Crystal; Space group; System; Method; Remark; Result
AgCuAl2; I-4m2; -; HISS+SOC; -; theoretical band gap 0.00 eV
β-tin; No. 141; +1% uniaxial deformation along [001]; LDA; -; lowest optical phonon at the zone centre (negative if imaginary) 49.25 cm⁻¹
Co₈AgPd; No. 12; -; PBEsol; -; volume 11.6 Å³ per atom
Ba₃STe₂; No. 139; -; PBEsol+D3(BJ); -; volume 37.2 Å³ per atom
Cu₃AgIn; No. 8; at a pressure of 10 GPa; vdW-DF3-opt1; -; volume 13.4 Å³ per atom
Mg₄Cu₄As₃P; No. 107; -; PBEsol; -; "lattice constant a 5.542 Å; lattice constant c 12.41 Å; density 5.289 g/cm³; mean distance to the nearest neighbour 2.518 Å"
PtNbSe₄; No. 10; -; GFN1-xTB (tight binding); -; "density of states within about 0.2 eV of the Fermi level 1.108 states/eV per atom; shear modulus (Hill average) 21.19 GPa; Young's modulus (Hill average) 57.48 GPa; Poisson's ratio (Hill average) 0.356"
Sc₃Zr; No. 123; -; r²SCAN; without LO-TO splitting; highest zone-center phonon frequency 191 cm⁻¹
CsKLi₂Te₂; No. 164; -; PBEsol; -; elastic Debye temperature 179.9 K
RbMg₃ZnPAs₂; No. 25; using the CsMg₃ZnPAs₂ cell parameters; SCAN0; -; theoretical smallest direct gap 2.670 eV
boron sulfide; No. 36; -; MACE-MPA-0 (machine-learned potential); -; lowest optical phonon at the zone centre (negative if imaginary) 135.3 cm⁻¹
Mg₃CdS₃Se; No. 8; -; PET-OMAD-S (machine-learned potential); -; "transverse speed of sound in a polycrystal 2.200 km/s; elastic Debye temperature 256.3 K"